| Formula | Functional | Remark | Result |
|---|---|---|---|
| a-In2O3–ZnO–SnO2 (39.9 mol% In2O3, 49 mol% ZnO, 11.2 mol% SnO2) | r2SCAN with HSE06's shift | a learned potential made the glass | refractive index at 633 nm 2.151 |
| a-SnO2–SiO2 (75 mol% SnO2, 25 mol% SiO2) | r2SCAN with HSE06's shift | a learned potential made the glass | computed Tauc gap 2.68 eV; refractive index at 633 nm 1.924 |
| amorphous Sb51Se49 | r2SCAN+rVV10 | a learned potential made the glass | density 5.466 g/cm³; Young's modulus 22.6 GPa; mean coordination 2.67; mean bond length 2.707 Å; formation energy -0.123 eV/atom |
| a-(SiO2)0.455(P2O5)0.195(ZrO2)0.247(B2O3)0.104 | DFT (r2SCAN) | a learned potential made the glass | static dielectric constant 6.04 |
| a-(SnO2)0.743(Al2O3)0.15(Ga2O3)0.048(ZrO2)0.06 | r2SCAN+rVV10 | a learned potential made the glass | density 5.821 g/cm³; Young's modulus 135 GPa; mean coordination of the cations 5.55; mean bond length 2.010 Å; formation energy -2.17 eV/atom |
| a-(SnO2)0.624(In2O3)0.156(SiO2)0.22 | r2SCAN+rVV10 | a learned potential made the glass | density 5.967 g/cm³; Young's modulus 118 GPa; mean coordination of the cations 5.48; mean bond length 2.033 Å; formation energy -1.98 eV/atom |
| a-(La2O3)0.444(Ta2O5)0.265(MgO)0.154(HfO2)0.137 | r2SCAN with HSE06's shift | a learned potential made the glass | computed Tauc gap 5.11 eV; refractive index at 633 nm 2.052 |
| a-Ge29Sb18S53 (at.%) | r2SCAN+rVV10 | a learned potential made the glass | density 3.832 g/cm³; Young's modulus 26.5 GPa; mean coordination 2.78; mean bond length 2.396 Å; formation energy -0.186 eV/atom |
| amorphous Ge32Se43S25 | r2SCAN with HSE06's shift | a learned potential made the glass; this method failed a lab check: Tauc gap, between like materials | computed Tauc gap 1.76 eV |
| a-(In2O3)0.639(SnO2)0.279(GeO2)0.082 | r2SCAN with HSE06's shift | a learned potential made the glass | refractive index at 633 nm 2.115 |
| amorphous Ge33As9Te58 | r2SCAN+rVV10 | a learned potential made the glass | density 5.400 g/cm³; Young's modulus 25.4 GPa; mean coordination 2.78; mean bond length 2.661 Å; formation energy 0.0629 eV/atom |
| a-(Al2O3)0.3(Ta2O5)0.238(TiO2)0.462 | DFT (r2SCAN) | a learned potential made the glass | static dielectric constant 16.1 |
| amorphous Fe68B15P17 alloy (at.%) | DFT (r2SCAN) | a learned potential made the glass | density 6.889 g/cm³; mean coordination 11.7; mean bond length 2.466 Å; formation energy -0.0971 eV/atom |
| a-(ZrO2)0.689(HfO2)0.219(La2O3)0.093 | DFT (r2SCAN) | a learned potential made the glass | static dielectric constant 24.0 |
| a-As47Te37Se16 (at.%) | r2SCAN with HSE06's shift | a learned potential made the glass; this method failed a lab check: Tauc gap, between like materials | computed Tauc gap 0.812 eV |
| amorphous Si58Al15B14Sr13 oxynitride with 58% N | r2SCAN+rVV10 | a learned potential made the glass | density 3.019 g/cm³; Young's modulus 138 GPa; mean coordination of the cations 4.30; mean bond length 1.917 Å; formation energy -1.89 eV/atom |